Calculated properties

* SnHfCaSrO<sub>6</sub> (space group I-4, tetragonal): PBE0 (remark: doubtful: it includes the strain energy of another functional's geometry) ΔE<sub>mix</sub> vs. I4/m Sr<sub>2</sub>HfSnO<sub>6</sub> and I4/m Ca<sub>2</sub>HfSnO<sub>6</sub> 1.964 meV per atom